First-principles data

H(ads) on Ru(0001) predosed with H to 11.8 atoms per nm², 1.02 nm² cell
functional: rev-vdW-DF2
net Bader charge on the adsorbate: -0.23 e
work function change on adsorption: -0.01 eV
highest harmonic wavenumber of the adsorbate: 1133 cm-1